Computed values

At the r²SCAN level, Be4TeO7 (F-43m) shows a Be RMS displacement per axis at 298 K of 0.067 Å, a Te RMS displacement per axis at 298 K of 0.045 Å and an O RMS displacement per axis at 298 K of 0.066 Å.
According to r²SCAN, Gd3MnGaS7 (P63) has a Gd RMS displacement per axis at 298 K of 0.092 Å, a Mn RMS displacement per axis at 298 K of 0.098 Å, a Ga RMS displacement per axis at 298 K of 0.089 Å and a S RMS displacement per axis at 298 K of 0.090 Å.